According to r²SCAN, LiMn₂Al₈ in Pbam, #55 has a largest atomic moment of 2.28 μB, a magnetisation of 0.27 T, a size of the spin polarisation at Fermi level of 17 % and a lead of parallel spins over the best other order of 27 meV per magnetic atom.

At the r²SCAN level, KAgCO3 in Ibca shows a shear modulus of 17 GPa and a Young's modulus of 45 GPa.

According to HSE06, NaNdO₂ in I4₁/amd, #141 (remark: 4f levels left out) has a calculated least direct gap of 4.97 eV.

According to HSE06, perovskite LuCrO₃ has a volume of 11 Å³/atom.